Simulation summary

Q: What does r2SCAN give for Cl<sub>i</sub> in polar orthorhombic ZrO<sub>2</sub> (remark: this charge state isn't settled)?
A: The distance from the Cl atom to its nearest neighbour, Zr (charge -3) is 2.41 Å.